Calculated properties

Au4 Cu1 Mg3 in No. 123 by r²SCAN => CIELAB lightness 93, CIELAB red-green coordinate a* 0.00, CIELAB b* 4, CIELAB chroma C* 4
NdB₄ (neodymium tetraboride) in No. 127 by r²SCAN => average Nd Bader charge 1.64 e, average B Bader charge -0.41 e